Computed values

When the bound O–vacancy pair, with the vacancy on the N site, in trigonal niobium subnitride in P-31m (lowest in energy of the symmetry-distinct N sites) is calculated with DFT-r2SCAN (remark: not checked against measurements; includes the vacancy's move to another kind of site), the log₁₀(N_vac/N_host) for a trapped O fraction of 0.5 at T = 100 °C is -23.8, the log₁₀(N_vac/N_host) for a trapped O fraction of 0.5 at T = 400 °C is -13.4 and the log₁₀(N_vac/N_host) for a trapped O fraction of 0.5 at T = 800 °C is -8.5.